Calculated properties

A15 Ta₃Au, beryllium at the gold position, on 1 of 8 sublattice sites; HSE12; electronic density of states near the Fermi level (within about 0.4 eV) 0.679 states/eV per atom
Hf₂FeCu (110) surface in P4/mmm, 6.6 Å thick layer; DFT (PBEsol); vacuum work function 4.11 eV
Ag3Pt2Cu3 in C2/m; BEEF-vdW; atomic volume 15.7 Å^3/atom
Ti₃MoNi₂ (110) surface in P4/mmm, 8.7 Å thick layer; HSE06 hybrid DFT (remark: doubtful: it includes the strain energy of another functional's geometry); surface energy γ 2.11 J m-2
Hf₂MoPd (110) surface in Fm3̄m, 4.6 Å thick layer; r2SCAN+D3(BJ)+SOC; calculated energy gap 0.00 eV
Zr₅TiZn₆ (010) surface in Cmmm, 20.7 Å thick layer; SevenNet-0 (machine-learned potential); surface energy γ 1.52 J m-2
NbPt₁₂Al₃ in P4/mmm, neutral platinum vacancy defect (site 1 of 5), cell size N_atoms = 32; r2SCAN+SOC; electronic density of states near the Fermi level (within about 0.4 eV) 0.427 states/eV per atom
NaLi₂LaP₂ (112̄0) surface in P3̄m1, 10.7 Å thick layer; r2SCAN meta-GGA; surface energy γ 0.95 J m-2
Ti₄Co₇Ge₆ in Im3̄m, nickel at the titanium position, dopant: Ni, 25%; r2SCAN+SOC; electronic density of states near the Fermi level (within about 0.4 eV) 0.551 states/eV per atom
K₄ZnSb₂ (112̄0) surface in R3̄m, 5.9 Å thick layer; DFT (PBEsol); electron affinity (EA) 1.56 eV
CaMgY₂Au₄ in R3̄m, zirconium at the calcium position, on 1 of 4 sublattice sites; N12; substitution energy 0.35 eV
In₂GaP₂As in P3̄m1; HSE06 hybrid DFT (remark: doubtful: it includes the strain energy of another functional's geometry); enthalpy of formation -0.01 eV atom⁻¹
ScHfZnIn in P4mm, Hg substituting for Zn, 1 in 8; r2SCAN meta-GGA; a-axis lattice constant 3.152 Å; lattice parameter c 8.071 Å; mean distance between the dopant and its 12 nearest neighbours 3.021 Å; change in average atomic volume 0.989 %
MnNi₅ (101̄0) surface in P6̄2m, 14.8 Å thick layer; optB88-vdW; electronic density of states near the Fermi level (within about 0.2 eV) 1.455 states/eV per atom; spin polarization around the Fermi energy -52.56 %; largest local magnetic moment (spin contribution) 3.117 μ_B
Nb₂Mo₂S₇Se in P3m1, neutral sulfur vacancy defect (site 7 of 7), 36-atom host supercell, chemical potentials taken from the elemental phases; DFT-LDA (remark: doubtful: it includes the strain energy of another functional's geometry); defect formation enthalpy ΔH_f 3.12 eV
MnCr₂WO₈ in Cmmm, neutral oxygen vacancy defect (next to 2 Cr and 1 Mn), cell size N_atoms = 24; HSE06 hybrid DFT (remark: not the ground state); electronic density of states near the Fermi level (within about 0.4 eV) 0.001 states/eV per atom; net spin magnetisation per cell 20 μ_B; largest local magnetic moment (spin contribution) 3.502 μ_B